According to r²SCAN, a dilute Pd solute in beta-V2N in P-31m has a heat of solution of Pd of 2.43 eV, a heat of solution of Pd at saturation of 2.62 eV and a change of volume by one atom of Pd of 3.9 Å³.
According to r²SCAN, Pd at infinite dilution in V5SiC2 in I4/mcm has a heat of solution of Pd of 1.13 eV, a heat of solution of Pd at saturation of 1.50 eV and a change of volume by one atom of Pd of 4.8 Å³.
According to r²SCAN, a dilute Pd solute in W2C in P-31m has a heat of solution of Pd of 1.07 eV, a heat of solution of Pd at saturation of 1.20 eV and a change of volume by one atom of Pd of 1.3 Å³.
At the r²SCAN level, Pd at infinite dilution in Ti3NbN4 in Pm-3m shows a heat of solution of Pd of 2.62 eV, a heat of solution of Pd at saturation of 2.75 eV and a change of volume by one atom of Pd of 4.8 Å³.
According to r²SCAN, Pd at infinite dilution in Ti3InC2 in P6_3/mmc has a heat of solution of Pd of -0.57 eV, a heat of solution of Pd at saturation of 0.26 eV and a change of volume by one atom of Pd of -5.0 Å³.
According to r²SCAN, a dilute Pd solute in A15 Nb3Si in Pm-3n has a heat of solution of Pd of -1.15 eV, a heat of solution of Pd at saturation of -0.16 eV and a change of volume by one atom of Pd of 3.6 Å³.
According to r²SCAN, Pd at infinite dilution in TaNb8 in I4/mmm has a heat of solution of Pd of -0.87 eV, a heat of solution of Pd at saturation of 0.12 eV and a change of volume by one atom of Pd of -4.3 Å³.
At the r²SCAN level, Pd at infinite dilution in FeCo3 in Pm-3m shows a heat of solution of Pd of 0.22 eV, a heat of solution of Pd at saturation of 0.29 eV and a change of volume by one atom of Pd of 4.3 Å³.
According to r²SCAN, Pd at infinite dilution in V2Mo2C3 in C2/m has a heat of solution of Pd of 1.71 eV, a heat of solution of Pd at saturation of 1.81 eV and a change of volume by one atom of Pd of 0.8 Å³.
According to r²SCAN, Pd at infinite dilution in Zr3C in R-3m has a heat of solution of Pd of -0.74 eV, a heat of solution of Pd at saturation of 0.74 eV and a change of volume by one atom of Pd of -8.1 Å³.
At the r²SCAN level, Pd at infinite dilution in Ti8C2N3 in C2/m shows a heat of solution of Pd of 1.23 eV, a heat of solution of Pd at saturation of 2.13 eV and a change of volume by one atom of Pd of 0.7 Å³.
At the r²SCAN level, Pd at infinite dilution in Zr2TiC3 in P-3m1 shows a heat of solution of Pd of 1.14 eV, a heat of solution of Pd at saturation of 1.92 eV and a change of volume by one atom of Pd of 13.8 Å³.
According to r²SCAN, Pd at infinite dilution in ScZr5N6 in C2/m has a heat of solution of Pd of 1.48 eV, a heat of solution of Pd at saturation of 1.65 eV and a change of volume by one atom of Pd of 2.7 Å³.
At the r²SCAN level, Pd at infinite dilution in Co3NiSi8 in Pm-3m shows a heat of solution of Pd of -0.61 eV, a heat of solution of Pd at saturation of 0.41 eV and a change of volume by one atom of Pd of 7.7 Å³.